Calculated properties

| compound | symmetry | method | remark | mixing energy relative to BeO and BeS in the P42/mnm structure [meV atom⁻¹] |
|---|---|---|---|---|
| Be4S3O | No. 38 | PBEsol | doubtful: the cell and its end members may not have kept one structure | 178.9 |